DFT results

According to harmonic transition-state theory on rev-vdW-DF2, the reaction AlH3(N(CH3)3)* → AlH3* + N(CH3)3* on Rh(111) precovered with 2.5 Me-amd per nm² (1.57 nm² cell, Me-amd: N,N'-dimethylacetamidinate) (remark: this method missed its lab check on clean surfaces' barriers; it may split as it lands; no saddle, and the path may rise further; may be too fast, as any rise to the separated fragments isn't counted) has a log10 of the forward rate constant in s⁻¹ (200 °C) of 3.4, a log10 of the forward rate constant in s⁻¹ (300 °C) of 5.4 and a log10 of the forward rate constant in s⁻¹ (400 °C) of 6.8.